DFT results

interstitial hydrogen near the interface between amorphous Al2O3 and the underlying amorphous InGaZn4O7 (3.9 Å into the amorphous Al2O3 from interface 1, bonded to 1 O at charge +1, bonded to 2 Al at charge -1) was studied in r2SCAN (remark: one site in one model; one charge is only metastable; the same calculation in HSE06 missed its lab check), where its transition level above valence band of amorphous InGaZn4O7 (+1/0) equals 4.44 eV and its transition level above valence band of amorphous InGaZn4O7 (+1/-1) equals 2.71 eV.
a Zn vacancy containing 2 extra H near the interface of an amorphous HfO2 film on amorphous InGaZn4O7 (2.2 Å into the amorphous InGaZn4O7 from interface 1) was studied in HSE06 (remark: one site in one model; the glass itself may hold the carrier; the passivant doesn't stay bonded at the defect; the defect moves or rebonds away from this site; includes a wider rearrangement of the stack; this method missed its lab check), where its transition level above valence band of amorphous InGaZn4O7 (+4/+3) equals 0.52 eV and its transition level above valence band of amorphous InGaZn4O7 (+3/0) equals 1.49 eV.